Simulation summary

Q: What does r2SCAN+rVV10 give for Ba₃Br₅F (#38)?
A: The theoretical density is 5.08 g cm⁻³, the energy relative to competing phases is 44 meV atom⁻¹ and the crystal binding energy relative to isolated atoms is 4.48 eV/atom.

Q: What does r2SCAN give for BaB₂O₃F₂ (#150)?
A: The theoretical density is 4.71 g cm⁻³, the energy relative to competing phases is 55 meV atom⁻¹ and the crystal binding energy relative to isolated atoms is 6.24 eV/atom.

Q: What does r2SCAN give for YScS (P4/nmm)?
A: The theoretical density is 3.99 g cm⁻³, the energy relative to competing phases is 8 meV atom⁻¹, the crystal binding energy relative to isolated atoms is 5.20 eV/atom and the density of states at the Fermi level is 0.88 per eV per atom.

Task: estimate the r2SCAN result for ThAuAl (#189).
Answer: theoretical density 11.14 g cm⁻³, energy relative to competing phases 49 meV atom⁻¹, crystal binding energy relative to isolated atoms 4.98 eV/atom and density of states at the Fermi level 0.47 per eV per atom

Q: What does r2SCAN+rVV10 give for K₂Ti₃O₇ (#11)?
A: The theoretical density is 3.50 g cm⁻³, the energy relative to competing phases is -7 meV atom⁻¹ and the crystal binding energy relative to isolated atoms is 6.14 eV/atom.

Task: estimate the r2SCAN+rVV10 result for ZrI2 (Pmn21).
Answer: theoretical density 5.94 g cm⁻³, energy relative to competing phases -57 meV atom⁻¹ and crystal binding energy relative to isolated atoms 4.01 eV/atom

Task: estimate the r2SCAN result for La4YTh (P63/mmc).
Answer: theoretical density 6.82 g cm⁻³, energy relative to competing phases 26 meV atom⁻¹, crystal binding energy relative to isolated atoms 4.27 eV/atom and density of states at the Fermi level 1.57 per eV per atom

Q: What does r2SCAN+rVV10 give for YGaO (#129)?
A: The theoretical density is 5.14 g cm⁻³, the energy relative to competing phases is 142 meV atom⁻¹, the crystal binding energy relative to isolated atoms is 5.71 eV/atom and the density of states at the Fermi level is 0.37 per eV per atom.